Simulation summary

(101)-oriented alpha-cristobalite SiO2 with 4.9 Q3 Si-OH surface sites per nm², band of the rock of CH2 bonded to C and N (mixed with the rock of CH3 bonded to C; the lower in wavenumber of 2 such; 2 modes per cell) at the reacting site after the step O-H* + Hf(NEtMe)4 → O-Hf(NEtMe)3* + HNEtMe, lateral cell size 1.6 nm² by r2SCAN+rVV10 (remark: such values missed their lab check in r2SCAN+rVV10; the product may have lower forms) → harmonic freq. (intensity-weighted avg.) 789 cm-1, harmonic wavenumber with deuterium substituted for hydrogen 585 cm-1
clean p(2×2)-reconstructed Si(100) surface with asymmetric dimers, band of the Mo-Cl stretch of Cl bonded to Mo (mixed with the motion of the slab's own bonds; one mode per cell) at the reacting site after the step MoO2Cl2 → MoO2Cl* + Cl*, lateral cell size 1.2 nm² by GGA-PBEsol (remark: the product may have lower forms; less sure, as it couples to atoms that were held) → band position (harmonic approximation) 381 cm-1